{"compound": "substitutional As on the Al site near the interface of Al2O3 on cation-terminated In0.5Ga0.5As(001)", "system": "1.5 Å into the amorphous Al2O3 from interface 1, the upper cation-terminated (001) face of In0.5Ga0.5As against Al2O3, at a site bonded to 4 O, Fermi level at the VBM of In0.5Ga0.5As, against grey As and fcc Al", "method": "HISS", "remark": "one site in one model; a hybrid's energy for a metal is a doubtful reference; not checked against measurements", "ΔEf, charge state 0 [eV]": 4.29}
{"compound": "hydroxylated monoclinic HfO2(-111), with 2.3 terminal OH and 2.3 bridging OH per nm²", "system": "reaction W(CO)6 → W(CO)5* + CO (neutral ligand's displacement), 1.31 nm² cell", "method": "ωB97M-V//r²SCAN+rVV10", "remark": "not checked against measurements", "net reaction energy including product desorption, from separated reactants to separated products [eV]": -0.17, "energy of reaction from isolated reactants to adsorbed products, before any product desorbs [eV]": -0.50, "energy of desorption of the gaseous product [eV]": 0.33}
{"compound": "amorphous indium gallium zinc oxide with an atomic ratio of In:Ga:Zn = 1:4:1", "system": "O atom (bonded to 3 Ga at 1.87 to 1.92 Å), defect-free, quenched sample 7", "method": "r²SCAN with semicore states", "remark": "such values missed their lab check; a learned potential made the glass", "¹⁷O C_Q [MHz]": 5.75}
{"compound": "reaction Sc(MeCp)3* → Sc(MeCp)2* + (MeCp)* on Al/Sc-terminated Al3Sc(111) precovered with 3.4 C2H5 per nm²", "system": "2.03 nm² cell", "method": "harmonic transition-state theory on r²SCAN+rVV10//rev-vdW-DF2", "remark": "the same calculation in rev-vdW-DF2 missed its lab check on clean surfaces' barriers; the barrier may be too high, as the path starts above the reactants' lowest state; only an estimate, as no saddle converged; may be too fast, as any rise to the separated fragments isn't counted", "log10 of the probability of reaction per impinging gas molecule at 300 °C, provided the layer does not block it": -12.8}
{"compound": "gas-phase reaction MoI4 + CH3OH → Mo(CH3O)I3 + HI", "method": "PBE0-D3(BJ)//ωB97X-D3(BJ)", "remark": "the same calculation in ωB97M-V missed its lab check on activation energies; the saddle lies below the separated products", "enthalpic barrier at 298 K from infinitely separated reactants along the triplet reaction path [kJ mol⁻¹]": 25.2}
{"compound": "Ti at the Ir(111)‖3C-SiC(111) coincidence interface, SiC being Si-terminated", "system": "one solute atom per 0.77 nm², matched at 4:3 surface cells, rotated by 30°, SiC strained by 1.9% and 1.9%", "method": "GGA-PBEsol", "remark": "not checked against measurements; an idealized interface, with no sites tried inside the SiC", "segregation energy at the preferred site with respect to the substitutional position in bulk Ir (negative = exothermic) [eV]": -0.25}
{"compound": "thermally driven ALD of Ru on Ru(10-11) with ruthenium 2,4-pentanedionate, Ru(C5H7O2)3, followed by H2", "system": "doses: 10 Pa for 2 s then 100 Pa for 10 s, with 5 s purges, acac: acetylacetonate", "method": "a mean-field microkinetic model on RPBE//rev-vdW-DF2 (worse than guessing on published processes)", "remark": "this model missed its lab check; the precursor already loosens a ligand as it lands; the model has no sink for the precursor's carbon, so any that stays limits growth; no growth of Ru; that may be false, as this functional puts deposition too far uphill", "net GPC (Ru, 100 °C) [atoms/nm²]": 0.00, "net GPC (Ru, 200 °C) [atoms/nm²]": 0.00, "net GPC (Ru, 300 °C) [atoms/nm²]": 0.00, "net GPC (Ru, 400 °C) [atoms/nm²]": 0.00}
{"compound": "bixbyite-phase In2O3(111) after hydroxylation, with 3.4 OH/nm² in bridging positions", "system": "Cl atom (in Cl5Si2; bonded to Si; accepting an H bond from O) of the adsorbed product of the step O-H* + Si2Cl6 → O-Si(SiCl3)Cl2* + HCl (SiCl3 = trichlorosilyl), coverage 0.56 per nm²", "method": "HSE06 ΔSCF on r²SCAN+rVV10 geometries", "remark": "not checked against measurements; the product may have lower forms", "Cl 2p3/2 binding energy shift relative to Cl bonded to Si in gas-phase Si2Cl6 [eV]": -3.88}
{"compound": "F⁻-induced Ge-Ge bond breaking in Ge(OH)F2-GeH3 (a germanium cluster model) in water", "system": "3 further explicit waters, etchant at 1 mol/L, associative path", "method": "B3LYP-D4/C-PCM", "remark": "this method missed its lab check; B3LYP-D4 and ωB97M-V disagree, so the saddle may be misplaced; ωB97M-V's barriers for Ge and SiGe are far above those from measured etch rates", "increase in Gibbs energy at 25 °C across the pair of points setting the barrier in ωB97M-V [kJ mol⁻¹]": 175.7}
{"compound": "SiO2/Si(001) interface at a compressive biaxial strain of 1.5%", "system": "O atom (bonded to 2 Si at 1.65 to 1.66 Å with an angle of 137°; 2.9 Å from the defect's centre; 0.4 Å into the Si from the interface) at a Si vacancy (charge +1; spin moment 1 μB; 2.1 Å into the Si from the interface) in a stack", "method": "r²SCAN ΔSCF on HSE06 geometries", "remark": "atoms' shifts narrowly missed their lab check; one small model of the interface; the mean of any spin-split line", "EB(O 1s, with defect) − EB(O 1s, same atom without defect) [eV]": 0.24}
{"compound": "non-crystalline In-Ga oxide of metal composition In:Ga = 1:1", "system": "O atom (of those within 4 Å) whose 1s level changes most at an O vacancy (charge +2)", "method": "r²SCAN with half a core hole", "remark": "such values missed their lab check; a learned potential made the glass; some sites aren't minima in HSE06; some sites include a lasting rearrangement of the glass", "centre of gravity of the oxygen K-edge absorption spectrum over 528–548 eV, with 1 eV broadening and calibration to the measured peak of ZnO, averaged across the 3 sites with 4 In as bonded neighbours [eV]": 538.33, "center of gravity of the O K-edge absorption between 528 and 548 eV, averaged over the 9 sites with 1 In and 2 Ga nearest neighbors (1 eV broadening, calibrated against the experimental ZnO peak) [eV]": 539.16, "chemical shift of the O K-edge NEXAFS onset from the same atom's defect-free value, mean across 38 sites [eV]": -0.05, "lowest value over 38 sites of the oxygen K-edge X-ray absorption onset shift, referenced to the same atom without the defect [eV]": -1.17, "highest value over 38 sites of the oxygen K-edge X-ray absorption onset shift, referenced to the same atom without the defect [eV]": 0.78, "1σ dispersion of the change in onset position of the oxygen K absorption edge over 38 sites [eV]": 0.50}
{"compound": "structurally distorted (100)-oriented cubic TaN with a bare surface", "system": "N atom (bonded to 2 C and Hf) of intact adsorbed Hf(NMe2)4, coverage 0.65 per nm²", "method": "r²SCAN ΔSCF on r²SCAN+rVV10 geometries", "remark": "not checked against measurements; the thin slab distorts; the surface is metastable, as it has a lower form; the slab is probably too thin, so it may be 0.4 eV off", "N 1s BE shift (initial-state only, adsorbate-free surface WF added, vs. N bound to 2 C and Hf in Hf(NMe2)4 gas) [eV]": 1.02}
{"compound": "fluorine-terminated m-ZrO2(-111) with a F surface density of 18.0 nm⁻²", "system": "reaction Zr(CF3COO)2* + 2 F* → Zr vacancy + ZrF2(CF3COO)2(g) at a top Zr atom (originally bonded to 6 F; already out on the surface, 6.4 Å from its lattice site), in a rebuilt form of the surface, 1.33 nm² cell", "method": "rev-vdW-DF2//r²SCAN+rVV10", "remark": "not checked against measurements; the surface has many rebuilt forms, and lower ones may exist; the surface is metastable, as it has a lower form", "etch product desorption energy [eV]": 2.95}
{"compound": "atomic Si adlayer on the Al/Cu-terminated θ-CuAl2(101) surface", "system": "1.41 nm² cell", "method": "RPBE//rev-vdW-DF2", "remark": "not checked against measurements; the surface itself rearranges; lies above a mixture of thinner and denser layers in rev-vdW-DF2", "adlayer formation energy per adsorbate at 6.4/nm², with gaseous SiH4 and H2 as reference states [eV]": 0.00, "adlayer formation energy per adsorbate at 8.5/nm², with gaseous SiH4 and H2 as reference states [eV]": 0.11}
{"compound": "pristine monoclinic ZrO2(-111)", "system": "C atom (bonded to 3 H and N; C-N 1.45 Å; one of 7 alike) of intact adsorbed Zr(NMe2)4, coverage 0.75 per nm²", "method": "r²SCAN on r²SCAN+rVV10 geometries", "remark": "at best metastable, as a reacted form is lower", "Bader charge on C in the ground state [e]": 0.37, "atoms-in-molecules (AIM) charge on C with the core vacancy present and its charge counted [e]": -0.76, "adsorbate Bader electron gain in the core-hole state (overstates charge transfer)": 0.17, "range of initial-state C 1s core-level shifts among like atoms (max − min) [eV]": 0.19}
{"compound": "HfO2 with the monoclinic P21/c structure, Sc acceptors on 12.5% of the cation sublattice, O-site vacancies (3.12%) providing charge compensation", "system": "clamped to the polar phase's (001) plane at 0% biaxial strain, in its own lowest orientation, one quasi-random Hf28Sc4O62 cell", "method": "LDA", "remark": "not checked against measurements", "shortest lattice parameter of the pseudocubic cell [angstrom]": 4.986, "intermediate pseudocubic lattice parameter [angstrom]": 5.154, "longest pseudocubic lattice parameter [angstrom]": 5.218}